DFT results

ωB97M-V/SMD//B3LYP-D4 with no outer waters gives [Sc(C3H2O4)2(H2O)2]⁻ dissolved in water (octahedral, singlet, ligand bound by 4 carboxyl O; ligand, in any protonation state: malonate) a minimum WBI of the Sc–O bonds to the ligand's carboxyl donor atoms of 0.46, a WBI_max for Sc–O(carboxyl) of 0.51, a WBI_min(Sc–OH2) of 0.31 and a highest Wiberg bond index (WBI) between Sc and a coordinated water molecule of 0.32.